Within DFT (r2SCAN), Ca2B6O11 (No. 100) is found to have a net magnetic moment μ of 0.00 Bohr magnetons per atom.
CuYS2 (No. 156) was studied in r²SCANh, where its net magnetic moment μ equals 0.00 Bohr magnetons per atom.
GeS4 (No. 120) was studied in r²SCAN+rVV10, where its net magnetic moment μ equals 0.00 Bohr magnetons per atom.
Cu3Mo (No. 57) was studied in DFT (r2SCAN), where its net magnetic moment μ equals 0.00 Bohr magnetons per atom.
ZrGe2 (No. 70) was studied in DFT (r2SCAN), where its net magnetic moment μ equals 0.00 Bohr magnetons per atom.
VSnGa2O4 (No. 13) was studied in r²SCAN+U+rVV10 (remark: the magnetic order is undecided), where its net magnetic moment μ equals 0.00 Bohr magnetons per atom.
Within r²SCAN+rVV10, Al2Co3 (No. 139) is found to have a net magnetic moment μ of 0.56 Bohr magnetons per atom.
La2Mg2Te5 (Pmc21) was studied in r²SCAN+rVV10, where its net magnetic moment μ equals 0.00 Bohr magnetons per atom.
Within r²SCAN+U+rVV10, Al2Ni4O7 (No. 164) is found to have a net magnetic moment μ of 0.00 Bohr magnetons per atom.
Within DFT (r2SCAN), MgLaSi2 (No. 141) is found to have a net magnetic moment μ of 0.00 Bohr magnetons per atom.
Within DFT (r2SCAN), Sc3MgGeN5 (No. 6) is found to have a net magnetic moment μ of 0.01 Bohr magnetons per atom.
CuTa4C (No. 6) was studied in DFT (r2SCAN), where its net magnetic moment μ equals 0.00 Bohr magnetons per atom.
Within DFT (r2SCAN), Be2CaAs2 (No. 164) is found to have a net magnetic moment μ of 0.00 Bohr magnetons per atom.
YRuBO5 (P-1) was studied in DFT (r2SCAN), where its net magnetic moment μ equals 0.00 Bohr magnetons per atom.
Within r²SCAN+rVV10, TaSnGaS5 (No. 2) is found to have a net magnetic moment μ of 0.00 Bohr magnetons per atom.
Within DFT (r2SCAN), Al2FeGe (No. 33) is found to have a net magnetic moment μ of 0.00 Bohr magnetons per atom.